titanium disilicide (TiSi2) [Fddd], substitutional Ga on the Ti site, with a the shortest axis and c the longest / RPBE (remark: not checked against measurements) / formation energy relative to the most stable Ga site in the extreme Ti-rich limit, where a native defect has zero formation energy: 3.98 eV / formation energy relative to the most stable Ga site in the extreme Si-rich limit, where a native defect has zero formation energy: 0.00 eV / ΔE_f relative to the most stable Ga site (midpoint chemical potentials): 1.46 eV
cobalt disilicide (CoSi2) [Fm-3m], Ga interstitial / RPBE (remark: not checked against measurements) / formation energy relative to the most stable Ga site in the extreme Co-rich limit, where a native defect has zero formation energy: 2.09 eV / formation energy relative to the most stable Ga site in the extreme Si-rich limit, where a native defect has zero formation energy: 1.84 eV / ΔE_f relative to the most stable Ga site (midpoint chemical potentials): 1.86 eV